{"compound": "Hf2InN", "space_group": "R-3m", "method": "r2SCAN", "states at the Fermi level per eV per atom of its element (Hf 5d)": 0.55, "states at the Fermi level per eV per atom of its element (In 5s)": 0.019, "states at the Fermi level per eV per atom of its element (In 5p)": 0.14, "states at the Fermi level per eV per atom of its element (N 2p)": 0.062}
{"compound": "KTP-type potassium germanyl phosphate", "method": "r2SCAN+SOC", "valence spin splitting [meV]": 0.00, "conduction spin splitting [meV]": 0.00}
{"compound": "Al13Ca7", "space_group": "P-3m1", "method": "r2SCAN", "mean Bader charge (Ca) [e]": 1.28, "mean Bader charge (Al) [e]": -0.69}
{"compound": "C14H26NiO6", "space_group": "P-1", "method": "HSE06", "calculated band gap [eV]": 4.1}
{"compound": "Co2NpCl8", "space_group": "C2/c", "method": "r2SCAN+U+rVV10", "formation energy [eV/atom]": -1.5}
{"compound": "CoCuRhTa", "space_group": "Pmmm", "method": "r2SCAN", "interband ε2 (3 eV)": 31, "interband ε2 (5 eV)": 9.7}
{"compound": "CrF6K", "space_group": "R-3", "method": "r2SCAN+U", "mean Bader charge (K) [e]": 0.93, "mean Bader charge (Cr) [e]": 2.49, "mean Bader charge (F) [e]": -0.57}
{"compound": "B6CaO18SnSr6", "space_group": "R-3", "method": "r2SCAN", "hole mass (in the ab plane) [m_e]": 16, "hole mass (along c) [m_e]": 35}
{"compound": "HgRbSmTe3", "space_group": "Cmcm", "method": "r2SCAN+rVV10", "field gradient Vzz (Rb) [×10²¹ V/m²]": -0.38, "field gradient's asymmetry (Rb)": 0.46, "quadrupole coupling size (Rb) [MHz]": 1.22, "highest NQR line (Rb) [MHz]": 0.632}
{"compound": "ordered Mg0.5Zn0.5Te", "space_group": "Cm", "method": "r2SCAN+rVV10", "electron density of states mass [m_e]": 0.19, "effective density of conduction states at 300 K [per cm³]": 2e+18, "distance to the next conduction band [eV]": 0.13, "hole mass [m_e]": 1.0, "hole density of states mass [m_e]": 1.3, "effective density of valence states at 300 K [per cm³]": 3.7e+19}
{"compound": "K3NpO8Ti2", "space_group": "P-3m1", "method": "r2SCAN+U", "energy above hull [meV/atom]": 81, "density [g/cm³]": 4.12}
{"compound": "CaGeS2", "space_group": "P2_1/m", "method": "r2SCAN+rVV10", "volume [Å³/atom]": 22}
{"compound": "AlEu2NaP3", "space_group": "C2/m", "method": "r2SCAN", "mean Bader charge (Na) [e]": 0.81, "mean Bader charge (Eu) [e]": 1.38, "mean Bader charge (Al) [e]": 2.12, "mean Bader charge (P) [e]": -1.90}
{"compound": "Ca4SbAsN", "space_group": "Cmcm", "method": "r2SCAN+rVV10", "calculated band gap with spin-orbit coupling [eV]": 0.00}
{"compound": "BaSiSr", "space_group": "Pnma", "method": "r2SCAN+SOC", "valence spin splitting [meV]": 0.00, "valence spin splitting coefficient α [eV Å]": 0.00, "conduction spin splitting [meV]": 0.00, "conduction spin splitting coefficient α [eV Å]": 0.00}
{"compound": "Aurivillius-phase Bi2O9W2", "space_group": "Pbcn", "method": "r2SCAN", "electron mass (along c) [m_e]": 0.76, "electron mass (along b) [m_e]": 2.0}
{"compound": "BrCsF2Tl2", "space_group": "P2_1/m", "method": "r2SCAN+rVV10", "energy above hull [meV/atom]": 35, "cohesive energy [eV/atom]": 3.37, "density [g/cm³]": 6.30, "formation energy with spin-orbit coupling [eV/atom]": -1.859}
{"compound": "CeDy3Na4S8", "space_group": "R-3m", "method": "r2SCAN", "electron mass (in the ab plane) [m_e]": 0.62, "electron mass (along c) [m_e]": 0.83}
{"compound": "Sr2Co3RuGe4", "space_group": "P-4m2", "method": "r2SCAN", "states at the Fermi level per eV per atom of its element (Sr 4d)": 0.20, "states at the Fermi level per eV per atom of its element (Co 3d)": 0.46, "states at the Fermi level per eV per atom of its element (Ru 4d)": 0.57, "states at the Fermi level per eV per atom of its element (Ge 4s)": 0.031, "states at the Fermi level per eV per atom of its element (Ge 4p)": 0.21}
{"compound": "LiTl3Co2Cl8", "space_group": "P-3m1", "method": "r2SCAN+U+rVV10", "electron mass (in the ab plane) [m_e]": 12, "electron mass (along c) [m_e]": 1.5}
{"compound": "As6Ce2Sr3Zr", "space_group": "C2/m", "method": "r2SCAN+rVV10", "distance to the next valence band [eV]": 0.00}
{"compound": "AlB8Nb2V", "space_group": "P6/mmm", "method": "r2SCAN", "permittivity at 633 nm (ε1)": 0.62, "permittivity at 633 nm (ε2)": 20}
{"compound": "C8N8Ni2W", "space_group": "I4/mcm", "method": "r2SCAN", "volume [Å³/atom]": 20}
{"compound": "BeAl2Po4", "space_group": "I-4", "method": "r2SCAN+rVV10 shifted to the HSE06 gap", "calculated onset above band gap [eV]": 0.06, "onset of direct absorption at 10 per μm [eV]": 2.54, "direct absorption at 589 nm [per μm]": 3.5, "efficiency of an ideal solar cell 0.5 μm thick by direct absorption [%]": 27.6}
{"compound": "CaGe2PdPt", "space_group": "P4/nmm", "method": "r2SCAN", "nearest neighbours (Pt–Ge) [Å]": 2.46, "nearest neighbours (Pd–Ge) [Å]": 2.52, "nearest neighbours (Ca–Pt) [Å]": 3.29}
{"compound": "Hf2NiP2", "space_group": "P6_3/mmc", "method": "r2SCAN", "interband ε2 (0.5 eV)": 37, "interband ε2 (0.75 eV)": 43, "interband ε2 (1 eV)": 38, "interband ε2 (1.25 eV)": 31, "interband ε2 (1.5 eV)": 26, "interband ε2 (2 eV)": 20}
{"compound": "NbWMo", "space_group": "C2/m", "method": "r2SCAN", "states at the Fermi level per eV per atom of its element (Nb 4d)": 0.39, "states at the Fermi level per eV per atom of its element (W 5d)": 0.34, "states at the Fermi level per eV per atom of its element (Mo 4d)": 0.36}
{"compound": "C12H21NO", "space_group": "P-1", "method": "r2SCAN+rVV10", "mean Bader basin volume (C) [Å³]": 8.0, "mean Bader basin volume (H) [Å³]": 6.5, "mean Bader basin volume (O) [Å³]": 15.7, "mean Bader basin volume (N) [Å³]": 23.0}
{"compound": "LaRbTe4", "space_group": "P4/nbm", "method": "r2SCAN+rVV10", "band centre from the valence band top (filled shells, Te 5s) [eV]": -11.01, "electrons per atom (filled shells, Te 5p)": 4.4, "band centre from the valence band top (filled shells, Te 5p) [eV]": -2.54}
{"compound": "BaPdTe3Th", "space_group": "Cmcm", "method": "r2SCAN+rVV10", "quadrupole coupling size (Th) [MHz]": 633, "highest NQR line (Th) [MHz]": 168}
{"compound": "Sn6SbAs2Te3", "space_group": "C2/m", "method": "r2SCAN+rVV10", "width of hyperbolic range [eV]": 0.00, "mean interband ε2 from 800 to 2500 nm": 29}
{"compound": "Ga2Ge2Sr3", "space_group": "Immm", "method": "r2SCAN", "nearest neighbours (Ga–Ga) [Å]": 2.44, "nearest neighbours (Ga–Ge) [Å]": 2.55, "nearest neighbours (Sr–Ga) [Å]": 3.29}